When the reaction Si(nPr)(OMe)3 → Si(nPr)(OMe)2* + OMe* (with further changes of bonds; Si(nPr)(OMe)3 = trimethoxy(propyl)silane) on a-HfO₂ slab with 6.7 surface OH per nm² (1.19 nm² cell, gas at 10 Pa) is calculated with transition-state theory on rev-vdW-DF2//r²SCAN+rVV10 (remark: this method missed its lab check on sticking probabilities; a lower path may exist; one patch of a glass that a learned potential made; other bonds change too; the product can fall back, so it assumes a further step that takes 1 s; with estimated vibrations), the log₁₀ of the net reaction rate per surface site (s⁻¹) at 150 °C, side reactions ignored is -1.7, the log₁₀ of the net reaction rate per surface site (s⁻¹) at 250 °C, side reactions ignored is -2.9, the log₁₀ of the net reaction rate per surface site (s⁻¹) at 350 °C, side reactions ignored is -5.4 and the log₁₀ of the net reaction rate per surface site (s⁻¹) at 450 °C, side reactions ignored is -7.3.
We ran transition-state theory on rev-vdW-DF2//r²SCAN+rVV10 on the reaction HfCp(OMe)3 → Hf(C5H5)(OMe)2* + OMe* (HfCp(OMe)3 = (cyclopentadienyl)trimethoxohafnium) at a full inhibitor layer of butanethiol (bound by BuSH → C4H9S* + ½ H2; 5.7 per nm²), less one molecule per cell, on bare Ru(0001) surface (1.57 nm² cell, gas at 10 Pa) (remark: not checked against measurements; from a constrained structure, not a true saddle; the final products' energy is unknown; with estimated vibrations) and found that its log₁₀ of the net reaction rate per surface site (s⁻¹) at 150 °C, side reactions ignored is -43.3, its log₁₀ of the net reaction rate per surface site (s⁻¹) at 250 °C, side reactions ignored is -36.0 and its log₁₀ of the net reaction rate per surface site (s⁻¹) at 350 °C, side reactions ignored is -31.1.